Calculated properties

- zincblende gallium arsenide, Ti interstitial defect (Ti_i), charge +2, spin 1, about C3v symmetry, nucleus: As with 4 Ga at 2.38 to 2.47 Å, 5.05 Å from the atom with the most spin, mean of 3 alike: r²SCAN on HSE06 geometries (remark: the isotropic part lacks core polarization; in a test radical the isotropic part was over 25% off the all-electron value) isotropic ⁷⁵As hyperfine coupling a 11.4 MHz, axial ⁷⁵As hyperfine coupling b (A∥ = a + 2b) -0.47 MHz
- α-quartz SiO2 in P3221, As on Si's site next to Zr on Si's site, charge 0, spin 1/2, about C1 symmetry, nucleus: As with 4 O at 1.72 to 1.86 Å, part of the defect and with the most spin: DD-PBE0 on HSE06 geometries (remark: this charge is never the stable one; the isotropic part lacks core polarization) isotropic ⁷⁵As hyperfine coupling a 4154 MHz, axial ⁷⁵As hyperfine coupling b (A∥ = a + 2b) 117 MHz